We ran r2SCAN on Y3Zn4Si4 in Immm and found that its stiffness coefficient c44 is 62.9 GPa, its stiffness coefficient c55 is 67.4 GPa and its stiffness coefficient c66 is 61.4 GPa.

We ran r2SCAN on Mg6IrIn2 in Immm, no. 71 and found that its resistivity × MFP, worst axis is 19.1 ×10⁻¹⁶ Ω m².

We ran r2SCAN+rVV10 on Rb2SiTe2S in P-1 and found that its effective hole mass along a direction 18° from the a axis is 1.1 m_0, its m_h* (8° from b*) is 3.0 m_0 and its hole effective mass at 17° from the c* axis is 3.5 m_0.

We ran r2SCAN+U on NaCeTiO4 in P4/nmm, no. 129 and found that its electron density-of-states effective mass is 2.2 m_0, its effective conduction band density of states (300 K) is 8e+19 cm^-3, its separation between the lowest conduction band and the next one of the same spin is 0.00 eV, its energy of the opposite-spin conduction band minimum above the CBM is 0.02 eV, its hole mass is 4.0 m_0 and its hole DOS effective mass is 2.7 m_0.

We ran r2SCAN on SrLa8Ir5 in C2/m and found that its stiffness coefficient c44 is 14.4 GPa, its stiffness coefficient c55 is 12.2 GPa, its stiffness coefficient c66 is 18.6 GPa, its stiffness coefficient c15 is 1.2 GPa, its stiffness coefficient c25 is 5.2 GPa and its stiffness coefficient c35 is 1.4 GPa.

When Pd6Ga2Sb in P-62m, no. 189 is calculated with r2SCAN, the stiffness coefficient c11 is 211 GPa, the stiffness coefficient c12 is 143 GPa, the stiffness coefficient c13 is 142 GPa, the stiffness coefficient c33 is 130 GPa and the stiffness coefficient c44 is 65.6 GPa.

When Sr6PdPt in Amm2 is calculated with r2SCAN+rVV10, the hyperbolic bandwidth is 0.00 eV and the mean ε2 over 800–2500 nm (interband only, no Drude term) is 32.

We ran r2SCAN on Pt8Ga2Sb in C2/m, no. 12 and found that its electric field gradient (EFG) V_zz at gallium nuclei is 5.45 ×10²¹ V/m², its quadrupole asymmetry parameter for gallium is 0.00, its abs(C_Q) for Ga is 22.6 MHz, its highest-frequency Ga NQR line is 11.3 MHz, its electric field gradient (EFG) V_zz at antimony nuclei is 21.0 ×10²¹ V/m² and its quadrupole asymmetry parameter for antimony is 0.85.